Computed values

H-transfer step from adsorbed CH2CHCHO to the Cu(111) surface, CH2CHCHO* → CHCHCHO* + H*; optB88-vdW//rev-vdW-DF2 (remark: not checked against measurements); reaction energy E_rxn, non-interacting separate adsorbates 0.58 eV
the reaction RuH(PF2)(PF3)* → RuH(PF2)* + PF3* on Ru(0001); r²SCAN+rVV10//rev-vdW-DF2 (remark: this method puts whole depositions too far uphill); reaction energy E_rxn, non-interacting separate adsorbates -0.24 eV
the reaction CH3C* → CH3* + C* on Al/Ni-terminated NiAl(110); RPBE//rev-vdW-DF2 (remark: not checked against measurements); reaction energy E_rxn, non-interacting separate adsorbates 0.91 eV
AlI* → Al* + I* step on the (111) surface of Al3Sc with mixed Al/Sc termination; r²SCAN+rVV10//rev-vdW-DF2 (remark: this method puts whole depositions too far uphill); reaction energy E_rxn, non-interacting separate adsorbates -0.19 eV
a-HfO2 slab with 6.7 surface OH per nm², reaction O-H* + HfCp2Me2 → O-Hf(C5H5)2Me* + CH4 (HfCp2Me2 = bis(cyclopentadienyl)dimethylhafnium) at a full inhibitor layer of acetylacetone (enol) (bound by Hacac + OH* → C5H7O2* + H2O; 3.3 per nm²), A = 1.19 nm² per cell; optB88-vdW//r²SCAN+rVV10 (remark: not checked against measurements; a surface atom is drawn up, over an unknown barrier; one patch of a glass that a learned potential made); reaction energy including product desorption, relative to the separated reactants -0.65 eV
the reaction cyclo[CH2CH2CH2CH2CH2CH2CHCH]* → cyclo[CH2CH2CH2CHCH2CH2CHCH]* + H* on Ir(211); RPBE//rev-vdW-DF2 (remark: not checked against measurements); reaction energy E_rxn, non-interacting separate adsorbates 0.26 eV
the reaction W((CH3)3CN)2(N(CH3)2)2* + O* → W(CH3C(CH2)(CH3)N)((CH3)3CN)(N(CH3)2)2* + OH* on W(110); RPBE//rev-vdW-DF2 (remark: this method puts whole depositions too far uphill); reaction energy E_rxn, non-interacting separate adsorbates 0.75 eV
α-cristobalite SiO2(101) surface with 4.9 Si-H groups per nm², reaction Si-H* + Ru(tmm)(CO)3 → Si-Ru(CO)3(tmm·H)* (Ru(tmm)(CO)3 = tricarbonyl(trimethylenemethane)ruthenium), A = 1.63 nm² per cell; rev-vdW-DF2//r²SCAN+rVV10 (remark: not checked against measurements); reaction energy to the adsorbed products, relative to the separated reactants -0.31 eV
reaction H2O* + I* → HI* + OH* on Si-terminated tetragonal MoSi2(112); RPBE//rev-vdW-DF2 (remark: not checked against measurements); reaction energy E_rxn, non-interacting separate adsorbates 0.39 eV
otherwise H-saturated Si(001)(2×1) containing rebonded SB steps, reaction AsH2* + H* → AsH* + H2(g) (elimination from an adsorbed fragment; the group's H leaves with the other site's H) at two neighbouring rebonded atoms at a step's foot (Si-AsH2 and Si-H), A = 4.73 nm² per surface cell; RPBE//r²SCAN+rVV10 (remark: not checked against measurements; its electronic state is in doubt; the path's product lies well above the lowest); energy change of reaction, final state = separated products 1.82 eV; desorption energy of the volatile product -0.11 eV
H-transfer step from adsorbed Rh(CH2CHCH2) to the Rh(111) surface, Rh(CH2CHCH2)* → Rh(CH2CHCH)* + H*; RPBE//rev-vdW-DF2 (remark: this method puts whole depositions too far uphill); reaction energy E_rxn, non-interacting separate adsorbates 0.32 eV
amorphous TiO2 with 4.1 OH per nm², reaction Ru(tmm)(CO)3 → Ru(tmm)(CO)2* + CO (Ru(tmm)(CO)3 = tricarbonyl(trimethylenemethane)ruthenium) at a full inhibitor layer of aniline (bound by aniline + OH* → C6H6N* + H2O; 2.7 per nm²), 1.46 nm² cell; optB88-vdW//r²SCAN+rVV10 (remark: not checked against measurements; one patch of a glass that a learned potential made); reaction energy to the adsorbed products, relative to the separated reactants 0.24 eV; reaction energy including product desorption, relative to the separated reactants 0.35 eV